First-principles data

Within DD-RSH-CAM, AgRb2VO4 (space group I-42m) (at 2.5 GPa) is found to have a calculated smallest direct gap of 6.558 eV.
ScRu2Si2 (space group I4/mmm, no. 139) was studied in DFT-LDA, where its calculated band gap equals 0.00 eV.